| crystal | symmetry | case | theory | result | observed |
|---|---|---|---|---|---|
| technetium manganese boride (TcMn₂B) | Cmcm | - | r²SCAN | ρ_calc 8.23 g/cm3; E_hull (compound itself excluded from the hull) -13 meV per atom; density of states at the Fermi level 0.30 per eV per atom | - |
| aluminum silicide (AlSi₆) | R3̄m | - | r²SCAN | ρ_calc 2.27 g/cm3; E_hull (compound itself excluded from the hull) 110 meV per atom; cohesive energy (E_coh) 4.40 eV per atom; density of states at the Fermi level 0.12 per eV per atom | - |
| Mn₂Li₆ON₂S | P1̄ | - | r²SCAN | ρ_calc 2.72 g/cm3; E_hull (compound itself excluded from the hull) 69 meV per atom; cohesive energy (E_coh) 3.71 eV per atom; density of states at the Fermi level 0.06 per eV per atom | - |
| ordered MoOBr₀.₅Cl₂.₅ | Cm | - | r2SCAN+U+rVV10 | ρ_calc 3.49 g/cm3; E_hull (compound itself excluded from the hull) 20 meV per atom | - |
| Bi₄As₂Se₃ | P3̄m1 | - | rev-vdW-DF2 | ρ_calc 8.01 g/cm3; E_hull (compound itself excluded from the hull) 26 meV per atom | - |
| calcium copper oxide (CaCu₄O₃) | Pmmm | - | r²SCAN | ρ_calc 6.09 g/cm3; E_hull (compound itself excluded from the hull) 93 meV per atom; cohesive energy (E_coh) 4.38 eV per atom; density of states at the Fermi level 0.12 per eV per atom | - |
| Cu2PtMoO6 | P2/c | no spin | r²SCAN | ρ_calc 6.33 g/cm3; cohesive energy (E_coh) 4.74 eV per atom | - |
| ordered LaErMgIn₀.₅Al₀.₅ | P4̄m2 | - | r²SCAN | ρ_calc 6.09 g/cm3; E_hull (compound itself excluded from the hull) 30 meV per atom; density of states at the Fermi level 0.64 per eV per atom | - |
| SbAsSe₄ | Cm | - | r2SCAN+rVV10 | ρ_calc 5.58 g/cm3; E_hull (compound itself excluded from the hull) 43 meV per atom; cohesive energy (E_coh) 2.91 eV per atom | - |
| Sr6Ge | Pm | - | r²SCAN | ρ_calc 3.03 g/cm3; cohesive energy (E_coh) 2.34 eV per atom; density of states at the Fermi level 0.91 per eV per atom | - |
| barium copper oxide (Ba₄CuO₄) | P4/nmm | - | r²SCAN | ρ_calc 6.14 g/cm3; E_hull (compound itself excluded from the hull) 30 meV per atom; cohesive energy (E_coh) 5.02 eV per atom; density of states at the Fermi level 0.05 per eV per atom | - |
| bismuth scandium oxide (BiScO₂) | P1̄ | - | r2SCAN+rVV10 | ρ_calc 7.09 g/cm3; E_hull (compound itself excluded from the hull) 94 meV per atom; cohesive energy (E_coh) 5.75 eV per atom; density of states at the Fermi level 0.06 per eV per atom | - |
| Mo-Cu compound MoCu₆ | P1̄ | - | r²SCAN | ρ_calc 9.33 g/cm3; E_hull (compound itself excluded from the hull) 49 meV per atom; cohesive energy (E_coh) 4.09 eV per atom; density of states at the Fermi level 0.34 per eV per atom | - |
| barium nickel titanium oxide (BaNi₂TiO₆) | P1 | - | r2SCAN+U | ρ_calc 5.39 g/cm3; E_hull (compound itself excluded from the hull) 45 meV per atom | - |
| hafnium gallium nitride (Hf₂Ga₂N) | P3̄m1 | - | r²SCAN | ρ_calc 10.89 g/cm3; E_hull (compound itself excluded from the hull) 174 meV per atom; cohesive energy (E_coh) 5.53 eV per atom; density of states at the Fermi level 0.32 per eV per atom | - |
| vanadium nickel silicide (V₃Ni₂Si) | Fd3̄m | no spin | r²SCAN | ρ_calc 6.74 g/cm3; cohesive energy (E_coh) 4.97 eV per atom; density of states at the Fermi level 1.138 per eV per atom | - |
| BeB₂O₄ | Pc | - | r²SCAN | ρ_calc 3.20 g/cm3; E_hull (compound itself excluded from the hull) 37 meV per atom; cohesive energy (E_coh) 6.60 eV per atom | - |
| strontium cadmium iron oxide (Sr₃CdFe₄O₁₂) | I4/mmm | - | r²SCAN | ρ_calc 5.92 g/cm3; cohesive energy (E_coh) 4.99 eV per atom; density of states at the Fermi level 0.072 per eV per atom | - |
| manganese iron oxide (Mn₃Fe₉O₁₆) | Cm | - | r2SCAN+U | ρ_calc 4.95 g/cm3; E_hull (compound itself excluded from the hull) 4 meV per atom | - |
| YAgTe2 | P3m1 | no spin | r2SCAN+rVV10 | ρ_calc 5.99 g/cm3; cohesive energy (E_coh) 4.18 eV per atom | YAgTe2 (trigonal, CuScS2 type, P3m1): density 6.6 g/cm³ (X-ray) |
| copper titanium oxide (Cu₂TiO₅) | C2/c | - | r²SCAN | ρ_calc 5.29 g/cm3; E_hull (compound itself excluded from the hull) 143 meV per atom; cohesive energy (E_coh) 4.83 eV per atom | - |
| manganese tungstate | I4₁md | - | r2SCAN+U | ρ_calc 7.17 g/cm3 | MnWO4 (huebnerite, P2/c): density 7.23 g/cm³ (298 K) |
| bismuth tungsten oxide (BiWO₄) | P2₁/c | - | r2SCAN+U | ρ_calc 9.24 g/cm3; E_hull (compound itself excluded from the hull) 45 meV per atom | - |
| Ge₂S₄F | P2₁/c | - | r²SCAN | ρ_calc 2.76 g/cm3; E_hull (compound itself excluded from the hull) 12 meV per atom; cohesive energy (E_coh) 3.66 eV per atom | - |